* SnCuO<sub>2</sub> [No. 99], nanosheet, 3 layers: LDA+U (remark: doubtful) density of states within about 0.2 eV of the Fermi level 0.444 states/eV per atom
* TiPtSi<sub>2</sub> [No. 31], (100) surface, 8.1 Å film: DFT (LDA) density of states within about 0.2 eV of the Fermi level 0.490 states/eV per atom
* ordered Ti<sub>0.5</sub>Zr<sub>0.5</sub>, film with its surfaces parallel to the (100) planes, about 8 Å thick ({11-20} on the underlying hexagonal axes), with Nb for the outermost Ti: DFT-PBEsol density of states within about 0.2 eV of the Fermi level 1.360 states/eV per atom
* indium (In) [No. 229], (001) surface, 9.3 Å film: DFT (LDA) (remark: doubtful) density of states within about 0.2 eV of the Fermi level 0.480 states/eV per atom